First-principles data

CaY₄N₄ (P2/m), single oxygen impurity atom by DFT (r2SCAN) => heat of solution of O on N's site -7.91 eV, heat of solution of O on N's site at saturation -0.97 eV, change of volume by one atom of O on N's site -3.0 Å³
Lu₃Hf₂N₄ (R3̄m), single oxygen impurity atom by DFT (r2SCAN) => heat of solution of O on N's site -6.84 eV, heat of solution of O on N's site at saturation -0.19 eV, change of volume by one atom of O on N's site -1.4 Å³